DFT results

orthorhombic ordered In$_{0.5}$Ga$_{0.5}$P$_{0.5}$As$_{0.5}$ (Pmm2) | PBEsol | E$_{form}$ -0.25 eV/atom
tetragonal Y-Sc-Pb compound YScPb (I4/mmm), under biaxial strain of -1.5% in the (001) plane | PET-OMAD-S (machine-learned potential) | ΔE vs. the undeformed cell 4.381 meV/atom | avg. in-plane stress (+ = tension) -1.803 GPa
tetrataenite (NiFe), +0.8% axial strain in the [001] direction | PBEsol | lowest optical phonon frequency at Γ (imaginary shown as negative) 208.7 cm⁻¹
monoclinic ordered Hf$_{0.125}$Ti$_{0.875}$Si (Pm), -0.8% axial strain in the [100] direction | r²SCAN | maximum first-shell bond length around silicon 2.831 angstrom | average transverse strain 0.182 %
GeSc$_2$Se$_2$Te$_2$, two-dimensional crystal | PBE (remark: doubtful) | electron affinity χ 5.79 eV
HfMoN2 (P-3m1) | PBE+SOC | average electron speed at the Fermi level 3.649 10⁵ m/s
SnGeO2, sheet, +1.2% uniaxial strain along a shortest lattice vector | PBE | length of lattice vector a 5.117 angstrom | lattice parameter b 5.492 angstrom | mean nearest-neighbour (NN) spacing 1.994 angstrom | vertical distance between the top and bottom atoms 2.560 angstrom | minimum first-shell distance around Ge 1.933 angstrom | maximum first-shell bond length around germanium 1.984 angstrom
cubic Sc-Pd-Sn compound ScPdSn (F$\bar{4}$3m) | MACE-MPA-0 (machine-learned potential) | Voigt–Reuss–Hill shear modulus 27.70 GPa | aggregate Young's modulus Y (VRH) 74.22 GPa | elastic modulus C$_{11}$ 105.5 GPa | elastic modulus C$_{12}$ 63.14 GPa | elastic modulus C$_{44}$ 33.17 GPa | Poisson's ratio from the Hill-averaged bulk and shear moduli 0.340